{"compound": "ScBr3 on Al/Sc-terminated Al3Sc(111)", "method": "rev-vdW-DF2", "shortest Sc-Al distance (adsorbate Sc, surface Al) [angstrom]": 2.86, "shortest Br-Sc distance (adsorbate Br, surface Sc) [angstrom]": 2.75, "d_Sc–Br of the adsorbed species [angstrom]": 2.63}